Ba2CdH6 [I4/mmm, tetragonal], neutral H vacancy (2-fold site), supercell of 36 atoms | DFT (r2SCAN) (remark: doubtful: the moment doesn't fit the electron count, so bands are partly filled on this k-mesh) | total spin magnetic moment of the cell: 0.630 μB | largest single-site spin moment (m_max): 0.012 μB
NiB2SiO6 [R-3, rhombohedral], substitutional Bi impurity at the Ni site, substituted fraction x = 1/7 | GAM | total spin magnetic moment of the cell: 11 μB | largest single-site spin moment (m_max): 1.521 μB
MgHg2Te3 [P3m1], Bi substituting for Te (site 3 of 6), 1 in 18 | hybrid DFT (HSE06) (remark: doubtful) | total spin magnetic moment of the cell: 0.000 μB | largest single-site spin moment (m_max): 0.000 μB
tetragonal scheelite bismuth orthovanadate, substitutional Cd impurity at the vanadium site, substituted fraction x = 1/4 | DFT (r2SCAN) | total spin magnetic moment of the cell: 1 μB | largest single-site spin moment (m_max): 0.236 μB
TiPt4Se5Te5 [P3m1], neutral Te vacancy (site 3 of 5), 45-atom cell | rVV10 (remark: doubtful) | total spin magnetic moment of the cell: 0.504 μB
wolframite-type magnesium wolframate, substitutional Sb impurity at the W site, substituted fraction x = 1/4 | TPSS | total spin magnetic moment of the cell: 1 μB | largest single-site spin moment (m_max): 0.266 μB
Rb4KI5 [Immm, orthorhombic], neutral interstitial H atom, supercell of 30 atoms | MN15-L | total spin magnetic moment of the cell: 1 μB
Ba3Mn2S6 [Fmmm, orthorhombic], substitutional Cs impurity at the Ba site (8-fold site), substituted fraction x = 1/9 | HSE12s | total spin magnetic moment of the cell: 23.82 μB | largest single-site spin moment (m_max): 4.093 μB
V2Si2O7 [Fd-3m, cubic], substitutional F impurity at the O site (next to 4 V), substituted fraction x = 1/28 | DFT (r2SCAN) | total spin magnetic moment of the cell: 17 μB | largest single-site spin moment (m_max): 1.829 μB
Mg2Cd4HgSe7 [R3m], As substituting for Se (site 3 of 7), 1 in 28 | DFT (r2SCAN) (remark: doubtful: the moment doesn't fit the electron count, so bands are partly filled on this k-mesh) | total spin magnetic moment of the cell: 0.556 μB | largest single-site spin moment (m_max): 0.134 μB
Rb2Cu2TiS4 [P42/mcm, tetragonal], substitutional P impurity at the S site, doped with 6.25% phosphorus | DFT (r2SCAN) | total spin magnetic moment of the cell: 1.002 μB | largest single-site spin moment (m_max): 0.213 μB
BiNiF6 [R-3, rhombohedral], substitutional As impurity at the Bi site, substituted fraction x = 1/4 | DFT (r2SCAN) (remark: doubtful) | total spin magnetic moment of the cell: 6.033 μB
CsNaSe [P4/nmm, tetragonal], neutral Na vacancy, supercell of 24 atoms | vdW-DF-cx | total spin magnetic moment of the cell: 0.905 μB | largest single-site spin moment (m_max): 0.103 μB
hafnium trisulphide [P21/m, monoclinic], substitutional Co impurity at the S site (site 1 of 3), substituted fraction x = 1/24 | r2SCAN+D3(BJ) | total spin magnetic moment of the cell: 1 μB | largest single-site spin moment (m_max): 1.484 μB
Pd2Au2Bi [P4/mbm], Ni substituting for Au, 1 in 12 | DFT (PBEsol) (remark: doubtful) | total spin magnetic moment of the cell: 0.245 μB | largest single-site spin moment (m_max): 0.195 μB
MgCdHgTe3 [P-4m2, tetragonal], substitutional Mn impurity at the Cd site, substituted fraction x = 1/4 | DFT (r2SCAN) | total spin magnetic moment of the cell: 5 μB | largest single-site spin moment (m_max): 4.383 μB
β-silver gallate, substitutional Zn impurity at the Ga site, substituted fraction x = 1/8 | DFT (r2SCAN) | total spin magnetic moment of the cell: 1 μB | largest single-site spin moment (m_max): 0.132 μB
Cs2AgNbS4 [P-1, triclinic], substitutional Cd impurity at the Ag site, substituted fraction x = 1/4 | DFT (r2SCAN) | total spin magnetic moment of the cell: 1 μB | largest single-site spin moment (m_max): 0.320 μB
copper(I) dicyanamide [Cmcm, orthorhombic], substitutional Ir impurity at the Cu site, doped with 16.7% iridium | rVV10 | total spin magnetic moment of the cell: 1.99 μB | largest single-site spin moment (m_max): 0.834 μB
chalcopyrite AGS [I-42d, tetragonal], substitutional Pd impurity at the Ag site, doped with 25% palladium | r2SCAN+rVV10 | total spin magnetic moment of the cell: 1 μB | largest single-site spin moment (m_max): 0.569 μB
CoPtF6 [P-31c, trigonal], substitutional Cr impurity at the Co site, doped with 25% chromium | TASK | total spin magnetic moment of the cell: 13 μB | largest single-site spin moment (m_max): 3.168 μB
GaAl3As4 [I-42m, tetragonal], substitutional Cd impurity at the Al site (site 1 of 2), substituted fraction x = 1/12 | PBEsol+D3(BJ) (remark: doubtful) | total spin magnetic moment of the cell: 0.015 μB | largest single-site spin moment (m_max): 0.002 μB
MnZrO3 [R3c, rhombohedral], neutral interstitial He atom, supercell of 40 atoms | DFT (PBEsol) | total spin magnetic moment of the cell: 0.000 μB | largest single-site spin moment (m_max): 4.282 μB
cubic perovskite caesium calcium hydride, neutral Ca vacancy, supercell of 40 atoms | DFT (PBEsol) | total spin magnetic moment of the cell: 2 μB | largest single-site spin moment (m_max): 0.076 μB